Computed values

rev-vdW-DF2 predicts that Nb(CH3)3Cl2(a) → Nb(CH2)(CH3)2Cl2(a) + H(a) on the Si-terminated (10-12) face of NbSi2 (remark: this method missed its lab check; the barrier may be too low, as DFT didn't follow the whole path) has an activation energy from the adsorbed reactant of 0.49 eV and an E_TS − E(gas-phase reactant) of -1.23 eV.

ωB97X-D3(BJ) predicts that gaseous MoCl5(SMe)⁻ (doublet, anion of: pentachloro(methanethiolato)molybdenum) has a maximum Cl-Mo-S angle of 170 degrees.

r²SCAN+rVV10 predicts that the band of the N-H stretch of weakly hydrogen-bonded NH bonded to three Ga (6 modes per cell) on GaN(10-10), with one OH on each top Ga and one H on each top N (1.0 nm² cell) (remark: not checked against measurements) has an infrared band strength per cell for out-of-plane polarisation of 74 km/mol.

PW6B95-D3(BJ)//ωB97X-D3(BJ) predicts that the product complex of the gas-phase protolysis Sc(N(CH3)2)3 + HCl → Sc(N(CH3)2)2Cl + HN(CH3)2 (singlet) (remark: not checked against measurements) has a relative enthalpy at 298 K (vs. separated reactants) of -258.2 kJ mol⁻¹.